Calculated properties

Task: estimate the rev-vdW-DF2 result for the reaction SiH3CH3* → SiH2CH3* + H* on Ni/Si-terminated NiSi(111) precovered with 6.9 Cl per nm² (1.16 nm² cell) (remark: this method missed its lab check on clean surfaces' barriers; the saddle has no imaginary mode on a rigid slab; the surface itself rearranges; it binds differently on the clean surface).
Answer: transition-state destabilization relative to the clean surface, both energies referenced to the gas (positive = less stable) 0.14 eV

Q: What does DFT-PBEsol give for Ti-doped t-Hf0.5Zr0.5O2 (P42/nmc, 12.5% Ti on cation sites) (polar-phase (111) in-plane lattice, ε_∥ = -2%, this phase in its lowest-energy epitaxial orientation, single quasirandom Hf14Zr14Ti4O64 supercell) (remark: the same calculation in r2SCAN+rVV10 missed its lab check; the tetragonal cell is distorted, and is tetragonal only on average)?
A: The ΔE relative to the polar Pca2_1 film is 1.3 meV per formula unit.

Task: estimate the PW6B95-D3(BJ)//ωB97X-D3(BJ) result for the gas-phase protolysis Ta(CH3)Cl4 + HCl → TaCl5 + CH4 (remark: the same calculation in ωB97M-V missed its lab check on activation energies).
Answer: ΔH‡ (298 K, singlet path, vs. separated reactants) 24.4 kJ mol⁻¹

Q: What does r2SCAN+rVV10 give for a C atom (in C6H15InN; bonded to 3 H and N; one of 2 alike) of the adsorbed product of the step O-H* + InMe2(dmp) → O-InMe(dmp)* + CH4 (dmp = 3-dimethylaminopropyl) on hydroxylated w-ZnO(0001) with a bridging OH coverage of 5.6 nm⁻² (adsorbed at an areal density of 0.92/nm²) (remark: the slab has an unscreened polarization field; the product may have lower forms)?
A: The distance from C to its nearest bonded H neighbour is 1.09 angstrom, the C-H bond length (max) is 1.10 angstrom, the carbon–nitrogen bond length is 1.46 angstrom and the height h above the top non-H atom of the adsorbate-free slab is 2.0 angstrom.

Task: estimate the LAK on r2SCAN geometries result for an O atom (bonded to 3 Ga; 3.51 Å from the defect) at an O vacancy with one H 2.4 Å away (charge -1; as H on metal; the missing O was bonded to 4 Ga; the metals nearest to the vacant site are Ga at 1.2 Å, Ga at 1.5 Å, Ga at 3.2 Å, Ga at 3.4 Å and Ga at 3.4 Å) in amorphous Ga2O3 (remark: such values missed their lab check; a learned potential made the glass; metals trap two of the electrons).
Answer: oxygen-17 quadrupolar coupling C_Q 3.81 MHz

Q: What does LAK on r2SCAN geometries give for an O atom (bonded to 1 Ga and 3 Zn; 3.21 Å from the defect) at interstitial H (charge -1; as H on metal; nearest metals Zn at 1.6 Å, Ga at 2.6 Å, Zn at 2.7 Å, Zn at 3.0 Å and Ga at 3.0 Å) in non-crystalline Ga-Zn oxide of metal composition Ga:Zn = 1:5 (remark: such values missed their lab check; a learned potential made the glass; usually not the lowest form at this charge; includes a lasting rearrangement of the glass)?
A: The oxygen-17 quadrupolar coupling C_Q is -1.47 MHz.

Task: estimate the r2SCAN+rVV10 result for the band of the bend of OH bonded to Si (5 modes per cell) at the reacting site before the step O-H* + MoO2Cl2 → O-MoO2Cl* + HCl on (111) face of silicon with one OH grafted onto each outermost silicon atom (A_cell = 1.2 nm²) (remark: an idealized termination).
Answer: intensity-weighted mean harmonic frequency 930 1/cm and harmonic band position after H → D exchange 687 1/cm

Q: What does LAK with a full core hole on r2SCAN geometries give for an O atom (neighbours Zn at 1.93 Å (which has 5 O), In at 2.10 Å (5 O), In at 2.14 Å (6 O)) in amorphous In-Zn oxide (In:Zn = 5:1) (defect-free, quenched sample 3, 1 eV broadening, energy scale calibrated to ZnO's measured peak) (remark: such values missed their lab check; a learned potential made the glass)?
A: The O K-edge onset energy (σ = 0.25 Mb) is 531.07 eV, the O K-edge XAS centroid (528–548 eV) is 538.58 eV, the energy position of peak 1 of 2 in the O K-edge X-ray absorption near-edge structure is 535.6 eV and the O K-edge photoabsorption peak location (no. 2 of 2) is 546.1 eV.

Task: estimate the DFT-HSE06 result for an N vacancy near the Si3N4/GaN interface, polar faces of GaN (amorphous Si3N4 on GaN(000-1) (N face), interface no. 2, 2.2 Å from the interface into the Si3N4, site with 3 Si nearest neighbours) (remark: one site in one model).
Answer: net spin moment of the cell at charge 0 1 μ_B, shortest distance between Si atoms on opposite sides of the vacancy, charge state 0 2.62 angstrom and highest Hirshfeld atomic spin density, on Si, q = 0 0.46 μ_B

Task: estimate the binary-encounter-Bethe (BEB) theory on G0W0 levels//ωB97X-D3(BJ) result for gaseous XeF (name: xenon monofluoride) (remark: this method missed its lab check).
Answer: maximum of the total ionization cross section σ_ion(E) for electron collisions 5.99 Å²

Q: What does r2SCAN molecular dynamics give for the recoil ejection of O from the surface of tungsten (110) (clean starting surface, added oxygen coverage 21.2 nm⁻²) (T = 0 K, cell area A = 0.85 nm², E_recoil = 9.18 eV, outward and ⊥ surface, outermost O bound to 1 surface W, single trajectory)?
A: The instantaneous restoring force experienced by O at time 5.41 fs is 7.59 eV/Å, the instantaneous restoring force experienced by O at time 12.45 fs is 4.25 eV/Å, the instantaneous restoring force experienced by O at time 21.87 fs is 2.34 eV/Å, the instantaneous restoring force experienced by O at time 36.22 fs is 1.16 eV/Å and the instantaneous restoring force experienced by O at time 57.03 fs is 0.43 eV/Å.

Task: estimate the DFT-HSE06 result for Cu on Ga's site in GaAl3P4 [P-43m] (an ordered alloy) (remark: a charge may not be stable; this method missed its lab check).
Answer: max. stable charge state q 1 e

Task: estimate the HISS result for interstitial H in amorphous In-Si oxide (In:Si = 5:1) (mean over samples) (remark: a learned potential made the glass; the activation energy is too high, to judge by measurements on In-Ga-Zn oxides).
Answer: percolation barrier for migration, referenced to the deepest site, charge +1 1.50 eV

Task: estimate the DFT-r2SCAN result for a Re dopant on a Zn site (Re_Zn) in Zn7MgSe8 [F-43m] (chemically ordered alloy, 4b site, 4 Se neighbors, mean bond length 2.47 Å) (remark: the spin is unsure).
Answer: on-site magnetic moment of Re in the 0 charge state, integrated over the PAW sphere 3.73 μ_B

Q: What does r2SCAN + T-matrix and Boltzmann transport give for Y on In's site in bixbyite In2O3 [Ia-3] (C2-symmetric In site, charge +2, no free-carrier scattering, 1e20 defects/cm³) (remark: this method missed its lab check on dopants that give free carriers; the defect's scattering is probably a little low)?
A: The 300 K lattice thermal conductivity with phonon MFPs boundary-limited to 20 nm is 3.35 W/m·K, the 300 K lattice thermal conductivity with phonon MFPs boundary-limited to 100 nm is 5.34 W/m·K and the 300 K lattice thermal conductivity with phonon MFPs boundary-limited to 1000 nm is 8.79 W/m·K.

Q: What does DFT-HSE06 give for an As dangling bond (backed by one Al, one Ga and one In) with added S near the interface of Al2O3 on As-terminated In0.5Ga0.5As(001) (0.8 Å from interface 2 on the In0.5Ga0.5As side, bottom As-terminated In0.5Ga0.5As(001) surface in contact with Al2O3) (remark: one site in one model; shallow levels aren't counted; a lower structure may be missing; the passivant also bonds to other atoms; a nearby site is lower; a lower state of another sort isn't counted)?
A: The thermodynamically stable charge state for E_F at the In0.5Ga0.5As valence band maximum is 0.00 e and the stable charge state at the CBM of In0.5Ga0.5As is -1 e.